DFT results

We ran r2SCAN + one-dimensional multiphonon theory with HSE06 coupling on a pair made of fluorine at an interstitial site and gallium-site tin (Fᵢ–Sn_Ga) in ZnGaInO₄ [P2/m] (with its cations ordered, net spin 1 μB at charge +1 and 0 μB at charge 0) (remark: one charge would lose its carrier to a band; from an extrapolated curve; other routes probably dominate; such values missed their lab check badly, and real capture can be far faster) and found that its hole-capture cross section of the 0 charge state at 300 K, direct multiphonon process is 3.2e-23 cm².
We ran r2SCAN + one-dimensional multiphonon theory with HSE06 coupling on aluminum-site rhenium (Re_Al) in wurtzite AlN [P6₃mc] (net spin 1 μB at charge +1 and 0 μB at charge 0) (remark: other routes probably dominate; such values missed their lab check badly, and real capture can be far faster) and found that its σ_n(T = 300 K) for direct multiphonon capture of an electron at a defect of charge +1 is 5.2e-23 cm².
When oxygen-site sulfur (S_O) in beta-Ga₂O₃ [C2/m] (on the O site with 3 Ga neighbours at a mean 1.91 Å, net spin 1 μB at charge +1 and 0 μB at charge 0) is calculated with HISS + one-dimensional multiphonon theory with HSE06 coupling (remark: one charge is never the lowest (negative U); the host also self-traps holes; such values missed their lab check badly, and real capture can be far faster), the hole-capture cross section of the 0 charge state at 300 K, direct multiphonon process is 2.7e-15 cm².
When a pair made of manganese at an interstitial site and a substitutional gallium impurity (Mnᵢ–Ga_Si) in diamond cubic Si (net spin 5 μB at charge +1 and 4 μB at charge 0) is calculated with r2SCAN + one-dimensional multiphonon theory with HSE06 coupling (remark: the carrier changes its orbital on the way; from an extrapolated curve; other routes probably dominate; such values missed their lab check badly, and real capture can be far faster), the σ_n(T = 300 K) for direct multiphonon capture of an electron at a defect of charge +1 is 8.3e-16 cm².
We ran HISS + one-dimensional multiphonon theory with HSE06 coupling on titanium-site osmium (Os_Ti) in tetragonal TiSrO₃ (net spin 2 μB at charge 0 and 1 μB at charge -1) (remark: depends on the cell's size; may include a distortion of the host itself; such values missed their lab check badly, and real capture can be far faster) and found that its σ_n(T = 300 K) for direct multiphonon capture of an electron at a defect of charge 0 is 7.1e-15 cm².
When aluminum-site arsenic (As_Al) in α-Al₂O₃ (net spin 1 μB at charge +1 and 0 μB at charge 0) is calculated with HISS + one-dimensional multiphonon theory with HSE06 coupling (remark: one charge is never the lowest (negative U); other routes probably dominate; such values missed their lab check badly, and real capture can be far faster), the σ_n(T = 300 K) for direct multiphonon capture of an electron at a defect of charge +1 is 3.4e-24 cm².
When a zirconium–oxygen divacancy (Va_Zr–Va_O) in ordered Hf₀.₅Zr₀.₅O₂ [Pc] (on the O site with 1 Hf + 2 Zr neighbours at a mean 2.11 Å, net spin 0 μB at charge -2 and 1 μB at charge -3) is calculated with HISS + one-dimensional multiphonon theory with HSE06 coupling (remark: such values missed their lab check badly, and real capture can be far faster), the σ_n(T = 300 K) for direct multiphonon capture of an electron at a defect of charge -2 is 1.1e-18 cm².
When carbon-site aluminum (Al_C) in 4H-SiC [P6₃mc] (on the quasi-cubic site of C, net spin 2 μB at charge +3 and 1 μB at charge +2) is calculated with DD-r2SCAN + one-dimensional multiphonon theory with HSE06 coupling (remark: the spin is unsure; the same atoms are lower as another defect; the repulsion is overstated; such values missed their lab check badly, and real capture can be far faster), the hole-capture cross section of the +2 charge state at 300 K, direct multiphonon process is 5.5e-20 cm².